DFT results

AlInN2 (Pmc21, no. 26) | PET-OMAD-S (machine-learned potential) | shear modulus (Hill average): 75.40 GPa | Young's modulus (Hill average): 195.6 GPa | Poisson's ratio (Hill average): 0.297 | Vickers hardness (empirical estimate): 11.39 GPa | longitudinal speed of sound in a polycrystal: 6.879 km/s | transverse speed of sound in a polycrystal: 3.697 km/s
Sr4PtAu (P4/mmm, no. 123) | MACE-MPA-0 (machine-learned potential) | shear modulus (Hill average): 11.57 GPa | Young's modulus (Hill average): 30.59 GPa | elastic constant C11: 44.90 GPa | elastic constant C12: 32.00 GPa | elastic constant C13: 10.22 GPa | elastic constant C33: 63.47 GPa
CoPtGe2Si2 (R-3m) | PET-OMat-S (machine-learned potential) | shear modulus (Hill average): 32.10 GPa | Young's modulus (Hill average): 88.85 GPa | elastic constant C11: 168.2 GPa | elastic constant C12: 100.1 GPa | elastic constant C13: 110.9 GPa | elastic constant C33: 169.2 GPa
HfCu6Ga (P4/mmm, no. 123) | PET-OMat-S (machine-learned potential) | shear modulus (Hill average): 40.34 GPa | Young's modulus (Hill average): 109.3 GPa | elastic constant C11: 163.6 GPa | elastic constant C12: 91.27 GPa | elastic constant C13: 117.8 GPa | elastic constant C33: 149.5 GPa